According to r2SCAN on r2SCAN+rVV10 geometries, a surface W atom (bonded to 10 W, and to N of the adsorbate; 0.1 Å above the adsorbate-free surface's top heavy atom) beside intact adsorbed HNMe2 on bare W(110) (coverage 0.88 per nm²) has a Bader atomic charge q(W) in the electronic ground state of 0.23 e and a net Bader charge of the core-ionized tungsten atom, core-hole charge included of -0.34 e.

According to r²SCAN, N on S's site next to Nb on W's site in 2H-WS2 (space group P63/mmc) (2H polytype, at the measured lattice, charge 0, atom: W with 1 N at 2.00 Å and 5 S at 2.40 to 2.43 Å, 2.0 Å from the defect) has a ground-state q_Bader(W) of 1.53 e and a Bader charge difference Δq of W (defective minus pristine crystal) of 0.15 e.

According to r²SCAN, interstitial W (Wᵢ) diffusion in NiSi₂ (space group #225) has a net Bader charge of the W atom in the transition state of 0.07 e, a local magnetic moment on W in the transition state of 0.8 Bohr magnetons, a V_rel (saddle point) of 25.1 Å^3, a d_min(W-Si) at the TS of 2.33 Å and a d_min(W-Ni) at the TS of 2.65 Å.

According to r²SCAN, W at the Zr position (W_Zr) in ZrSi₂ (space group #63) has a W Bader charge of 0.38 e, a W magnetic moment of 0 Bohr magnetons, a relaxation volume ΔV_rel of -8.9 Å^3 and a shortest tungsten-silicon distance of 2.66 Å.

At the r²SCAN level, W_i in amorphous Ni₅₅W₄₅ (initially placed in the largest voids and relaxed, averaged over sites) (remark: a learned potential made the glass) shows a q_Bader(W) at the lowest-barrier saddle point of 0.28 e, a volume of the Bader basin of W at the easiest hop's saddle of 15.2 Å^3, a magnetic moment of W at the saddle point of the jump with the lowest migration barrier of 0 Bohr magnetons and a nearest-neighbour distance of W at the saddle point of the lowest-barrier hop of 2.40 Å.

At the r²SCAN level, W on Si's site in Pd2Si (space group P-62m) (the lowest of the inequivalent sites) shows a W Bader charge of 1.02 e, a W magnetic moment of 0 Bohr magnetons, a relaxation volume ΔV_rel of 7.2 Å^3, a shortest tungsten-palladium distance of 2.55 Å and a shortest tungsten-silicon distance of 2.65 Å.

At the r²SCAN level, an extra W atom in organosilicate glass (SiCOH) whose bridges are one-quarter CH₂ (defect charge 0, energetically preferred site of each cell, arithmetic mean over cells) (remark: the glass is a bond-switching model) shows a net Bader charge of W of 1.69 e and a M_tot of 1.3 Bohr magnetons.

According to r²SCAN, a W atom (bonded to 1 H at 1.79 Å, 1 O at 2.27 Å and 7 W at 2.64 to 3.28 Å; bonded to the added H; in the electrode's outer plane that the polarization points towards) at interstitial H (1.4 Å outside the electrode's outer plane that the polarization points towards) in a stack of W(001)/orthorhombic Hf₀.₅Zr₀.₅O₂/W(001) stack (remark: one small model of the interface) has a net atomic charge of W from Bader analysis of the ground state of 0.29 e.